Simulation summary

When Hf2AuN (hafnium gold nitride) [P6_3/mmc, no. 194] is calculated with the RPA on two polymorphs (on r²SCAN's orbitals), the RPA total-energy difference with respect to the other phase (positive if this one is higher) is 99 meV atom⁻¹.